Task: estimate the r2SCAN meta-GGA result for TaOs (space group Pmma).
Answer: net moment 0.00 μB/atom

Q: What does r²SCAN+rVV10 give for LaCu₂(101̄1)/NaBr(100) (remark: this method failed a lab check: work of separation)?
A: The work of separation is 0.445 J/m².

Q: What does r²SCAN+rVV10 with HSE06 band edges give for the SrBr₂(001)/InP(100) interface?
A: The valence offset (film less substrate) is -2.53 eV and the conduction offset (film less substrate) is 1.59 eV.

Q: What does r²SCAN+rVV10 give for Cu₂ZnSiS₄(010)/hexagonal ZnS(101̄0) [4H polytype]?
A: The work of separation is 0.574 J/m², the shortest distance across is 2.29 Å and the interface dipole is -0.345 eV.

Task: estimate the r²SCAN+rVV10 result for RbDyS₂(112̄0)/SrTiO₃(100).
Answer: work of separation 0.976 J/m², shortest distance across 2.25 Å and interface dipole -0.361 eV

Q: What does r²SCAN+rVV10 with HSE06 band edges give for PtTeSe on MoTeSe?
A: The electron barrier from the lower sheet into the upper is -0.290 eV.

Q: What does r²SCAN+rVV10 with HSE06 band edges give for the cubic C(110)/trigonal SiO₂(101̄0) interface, fit 3?
A: The valence offset (film less substrate) is 2.65 eV and the conduction offset (film less substrate) is 0.0949 eV.

Task: estimate the r²SCAN+rVV10 result for Pm-3m CoAl(110) on P213 PtAl(110), fit 2.
Answer: work of separation 3.29 J/m², shortest distance across 2.28 Å and contact potential 0.270 eV